Simulation summary

KIn2ClBr2 [I4/mmm, #139]; r2SCAN; reflectance at 589 nm: 21.78 %; real part of the complex refractive index at 589 nm: 2.732; Im(ñ) at 589 nm: 0.208; real part of the complex refractive index at 193 nm: 1.528; Im(ñ) at 193 nm: 1.043
beryllium sulfide [P42/mnm, #136]; HSE06+BSE; reflectance at 589 nm: 16.06 %; real part of the complex refractive index at 589 nm: 2.338
Zr2TiO4 [Fmmm, #69]; v2-sregTM; reflectance at 589 nm: 66.15 %; real part of the complex refractive index at 589 nm: 1.983; real part of the complex refractive index at 193 nm: 2.185; Im(ñ) at 193 nm: 0.601
Ti3AlIr4Co16 [P-43m]; r2SCAN (remark: doubtful); reflectance at 589 nm: 60.12 %; real part of the complex refractive index at 589 nm: 3.216; Im(ñ) at 589 nm: 3.805; real part of the complex refractive index at 193 nm: 1.078; Im(ñ) at 193 nm: 2.000
Ag4Sb3AsSe4 [Pm, #6]; PBEsol; reflectance at 589 nm: 39.08 %; real part of the complex refractive index at 589 nm: 3.496; Im(ñ) at 589 nm: 1.656; real part of the complex refractive index at 193 nm: 1.717; Im(ñ) at 193 nm: 2.001
GaAl5As6 [P-4m2, #115], neutral As-on-Al antisite (AsAl) (site 1 of 3), calculated in a cell of 48 atoms; PBEsol; reflectance at 589 nm: 34.68 %; real part of the complex refractive index at 589 nm: 3.821; Im(ñ) at 589 nm: 0.396; real part of the complex refractive index at 193 nm: 1.127; Im(ñ) at 193 nm: 2.440
W2Pt6Cu3Ag [I4mm, #107]; r2SCAN; reflectance at 589 nm: 58.58 %; real part of the complex refractive index at 589 nm: 2.923; Im(ñ) at 589 nm: 3.583; real part of the complex refractive index at 193 nm: 1.455; Im(ñ) at 193 nm: 1.974
YLu2AlN [P4/mmm, #123]; r2SCAN; reflectance at 589 nm: 54.04 %; real part of the complex refractive index at 589 nm: 3.708; Im(ñ) at 589 nm: 3.179; real part of the complex refractive index at 193 nm: 1.391; Im(ñ) at 193 nm: 1.676
CaCuPtO4 [Imma, #74], Ag-on-Cu substitution (AgCu), sublattice concentration 1/4; PBEsol (remark: doubtful: the moment doesn't fit the electron count, so bands are partly filled on this k-mesh); reflectance at 589 nm: 19.06 %; real part of the complex refractive index at 589 nm: 2.418; Im(ñ) at 589 nm: 0.517; real part of the complex refractive index at 193 nm: 1.917; Im(ñ) at 193 nm: 1.527
PtCoCu2Al4 [I4/mmm, #139]; PBEsol; reflectance at 589 nm: 50.82 %; real part of the complex refractive index at 589 nm: 3.324; Im(ñ) at 589 nm: 2.888; Im(ñ) at 193 nm: 2.134
tin disulfide [Pa-3, #205]; TPSS; reflectance at 589 nm: 42.08 %; real part of the complex refractive index at 589 nm: 3.410; Im(ñ) at 589 nm: 2.025; real part of the complex refractive index at 193 nm: 1.529; Im(ñ) at 193 nm: 2.028 [expt.: SnS2 (P-3m1): refractive index 2.85 (in the basal plane)]
Mg2HfZrRh2Ga2 [P-4m2, #115]; MS0 (remark: doubtful: the k-mesh, or the interpolation on it, may be too coarse); reflectance at 589 nm: 43.62 %; real part of the complex refractive index at 589 nm: 3.169; Im(ñ) at 589 nm: 2.259
GaAl3P4 [Pmm2, #25], neutral Ga vacancy (VGa), -0.75% biaxial strain in the (100) plane (cubic {110}), 32-atom supercell; PBEsol+D3(BJ) (remark: doubtful: the moment doesn't fit the electron count, so bands are partly filled on this k-mesh); reflectance at 589 nm: 22.74 %; real part of the complex refractive index at 589 nm: 2.816; Im(ñ) at 589 nm: 0.132; real part of the complex refractive index at 193 nm: 1.186; Im(ñ) at 193 nm: 2.635
Se2Te [C2]; rev-vdW-DF2; reflectance at 589 nm: 65.76 %; real part of the complex refractive index at 589 nm: 4.292; Im(ñ) at 589 nm: 4.705; real part of the complex refractive index at 193 nm: 1.202; Im(ñ) at 193 nm: 1.221
titanium digermanide [Pnma, #62]; TPSS; reflectance at 589 nm: 56.76 %; real part of the complex refractive index at 589 nm: 4.252; Im(ñ) at 589 nm: 3.428; real part of the complex refractive index at 193 nm: 1.055; Im(ñ) at 193 nm: 3.070
HfTi2Ru2NiGa2Al [Amm2]; PBEsol; reflectance at 589 nm: 57.29 %; real part of the complex refractive index at 589 nm: 3.561; Im(ñ) at 589 nm: 3.542; real part of the complex refractive index at 193 nm: 1.332; Im(ñ) at 193 nm: 2.119